At the r2SCAN+rVV10 level, 6R-tantalum(IV) sulfide shows a shear modulus of 36.3 GPa, a Young's modulus of 88.5 GPa, a Poisson's ratio ν of 0.22, a theoretical density of 7.00 g/cm³, a bulk modulus −V(∂P/∂V) of 38.7 GPa and a universal anisotropy index (5G_V/GR + KV/KR − 6) of 4.5. Experiment gives TaS2 (hexagonal) a density of 6.86 g/cm³ (298 K).

According to r2SCAN, Fe6NiRh (Cmmm) has a bare plasma frequency ωpl of 5.49 eV, a Fermi velocity vF (rms) of 5.89 ×10⁵ m/s, a ρ0 × λ of 13.1 ×10⁻¹⁶ Ω m², a minimum plasma frequency of 5.34 eV, a max. plasma freq. of 5.68 eV and a resistivity scaling figure of merit ρλ for the best axis of 11.3 ×10⁻¹⁶ Ω m².

At the r2SCAN level, AgSrP (I4₁md, No. 109) shows a conduction-band effective mass parallel to the ab plane of 0.63 m_e and a conduction-band effective mass along c of 34 m_e.

According to r2SCAN, SrNiAuP (P4/nmm) has a R at λ = 450 nm of 39 %, a R at λ = 550 nm of 47 %, a R at λ = 633 nm of 52 % and a R at λ = 650 nm of 54 %.

At the r2SCAN level, Zn₃Pd (I4/mmm, No. 139) shows an absorption cross section per particle volume (C_abs/V) for a small sphere immersed in water, 400 to 700 nm of 24 μm²/μm³ and an absorption cross section per particle volume (C_abs/V) for a small sphere immersed in water, 700 to 1350 nm of 2.1 μm²/μm³.

At the r2SCAN level, ReLa₃O₈ (Cmcm, No. 63) shows a theoretical density of 7.19 g/cm³.

According to r2SCAN, Cs₈Ta₆O₁₉ (cesium hexatantalate) (I4/m, No. 87) has an effective mass of holes in the c direction of 40 m_e.

According to r2SCAN, PdCa₂Si (Amm2, No. 38) has an absorption cross section per particle volume (C_abs/V) for a small sphere immersed in water, 400 to 700 nm of 25 μm²/μm³ and an absorption cross section per particle volume (C_abs/V) for a small sphere immersed in water, 700 to 1350 nm of 4.8 μm²/μm³.